First-principles data

When the Mössbauer signal from 119Sn nuclei in La2Ir3PdSn4 (P-4m2, #115) is calculated with DFT (r2SCAN), the mean isomer shift against CaSnO3 or SnO2 is 1.57 mm/s.
We ran DFT (r2SCAN) on the Mössbauer signal from 119Sn nuclei in BaSn(OH)6 (P2_1/c, #14) and found that its mean isomer shift against CaSnO3 or SnO2 is 0.09 mm/s.